According to vdW-DF-C09, the (1 0 1) facet of MnAu₄Ag [P4/mmm] (d_slab = 9.4 Å) (remark: not the ground state) has a net magnetic moment of 0.71 μB/atom.
At the MACE-MPA-0 (machine-learned potential) level, a Fe_Co center (13-fold site) in ScTi₂Co₃ [P4/mmm] (site fraction 1/12) shows a substitution energy of 0.18 eV.
According to DFT-PBEsol, a 2D sheet of ZnBi₂F₁₂ has an electron affinity of 8.04 eV.
At the MACE-MPA-0 (machine-learned potential) level, TiMo6 [Fmmm] shows a bulk modulus of 264 GPa.